Computed values

| compound | case | functional | remark | transition level above valence band (+1/0) [eV] | transition level below conduction band (+1/0) [eV] |
|---|---|---|---|---|---|
| amorphous HfSiO4 | point defect Ti_Si, avg. over sites | HSE06 | this method failed its lab check; a learned potential made the glass; the carrier often lies away from the defect | 0.66 | 5.27 |